Calculated properties

- Ga vacancy near the interface of SiO2 on polar Al0.25Ga0.75N, 1.2 Å into Al0.25Ga0.75N from interface 2, N-face Al0.25Ga0.75N (000-1) / SiO2, 4-fold N coordination: hybrid DFT (HSE06) (remark: one site in one model; the defect moves or rebonds away from this site; includes a wider rearrangement of the stack; not converged with the cell's size; this method missed its lab check; includes rebonding) optical (vertical) defect level for charge +4 → +3, referenced to the valence band edge of Al0.25Ga0.75N 0.89 eV, Franck-Condon relaxation energy in charge state +3 after the vertical transition from +4 0.65 eV, mass-weighted structural difference between the equilibrium geometries in charge states +4 and +3 6.8 amu^½ Å
- an Al vacancy near the interface of Si3N4 on the polar faces of Al0.25Ga0.75N, 5.8 Å into the Al0.25Ga0.75N from interface 1, the metal face, (0001), of Al0.25Ga0.75N against Si3N4, at a site bonded to 4 N: hybrid DFT (HSE06) (remark: one site in one model; a metastable level; the defect moves or rebonds away from this site; a broken-symmetry spin state; this method missed its lab check; includes rebonding) optical (vertical) defect level for charge +2 → +1, referenced to the valence band edge of Al0.25Ga0.75N 2.15 eV, Franck-Condon relaxation energy in charge state +1 after the vertical transition from +2 1.33 eV, mass-weighted structural difference between the equilibrium geometries in charge states +2 and +1 10.1 amu^½ Å